glassy Sn8As20Te42Se30 (at.%) was studied in r²SCAN with HSE06's shift (remark: a learned potential made the glass; this method failed a lab check: Tauc gap, between like materials), where its calculated Tauc gap equals 0.870 eV. a-Si0.95B0.05O0.573N0.935 was studied in r²SCAN with HSE06's shift (remark: a learned potential made the glass), where its calculated Tauc gap equals 5.13 eV and its refractive index at 633 nm equals 1.831. Within r²SCAN with HSE06's shift, glassy Sb50Se50 (remark: a learned potential made the glass; this method failed a lab check: Tauc gap, between like materials) is found to have a calculated Tauc gap of 0.895 eV. glassy (Bi2O3)0.538(PbO)0.462 was studied in r²SCAN with HSE06's shift (remark: a learned potential made the glass), where its calculated Tauc gap equals 2.87 eV and its refractive index at 633 nm equals 2.301. Within r²SCAN with HSE06's shift, glassy (ZnO)0.56(SiO2)0.3(WO3)0.14 (remark: a learned potential made the glass) is found to have a calculated Tauc gap of 4.24 eV and a refractive index at 633 nm of 1.820. Within r²SCAN with HSE06's shift, glassy As5P15Se80 (at.%) (remark: a learned potential made the glass; this method failed a lab check: Tauc gap, between like materials) is found to have a calculated Tauc gap of 1.48 eV. Within r²SCAN with HSE06's shift, glassy Hf0.66Al0.19Zr0.15O0.76N0.76 (remark: a learned potential made the glass) is found to have a calculated Tauc gap of 3.27 eV and a refractive index at 633 nm of 2.423. amorphous Si50K29P21 oxide was studied in r²SCAN with HSE06's shift (remark: a learned potential made the glass), where its calculated Tauc gap equals 6.82 eV and its refractive index at 633 nm equals 1.487. glassy Ge44Sb26S30 (at.%) was studied in r²SCAN with HSE06's shift (remark: a learned potential made the glass; this method failed a lab check: Tauc gap, between like materials), where its calculated Tauc gap equals 0.438 eV. amorphous Si83Al17 oxide was studied in r²SCAN with HSE06's shift (remark: a learned potential made the glass), where its calculated Tauc gap equals 7.11 eV and its refractive index at 633 nm equals 1.484. glassy (SiO2)0.682(B2O3)0.176(BaO)0.071(GeO2)0.071 was studied in r²SCAN with HSE06's shift (remark: a learned potential made the glass), where its calculated Tauc gap equals 6.60 eV and its refractive index at 633 nm equals 1.502. glassy (Bi2O3)0.439(PbO)0.417(TiO2)0.144 was studied in r²SCAN with HSE06's shift (remark: a learned potential made the glass), where its calculated Tauc gap equals 2.96 eV and its refractive index at 633 nm equals 2.336.